{"formula": "Al4LaPd2Ru", "sg": "R-3m", "case": "neutral Al antisite on the Ru site, 32-atom cell", "xc": "r²SCAN", "avg. 1NN radial relaxation around the defect (+ outward, − inward) [Å]": 0.101, "maximum host-atom displacement [Å]": 0.122}
{"formula": "ordered Sn0.25Ge0.75", "sg": "R3m", "case": "neutral Ge vacancy defect (site 4 of 6), 32-atom cell", "xc": "r²SCAN", "avg. 1NN radial relaxation around the defect (+ outward, − inward) [Å]": -0.122, "maximum host-atom displacement [Å]": 0.427}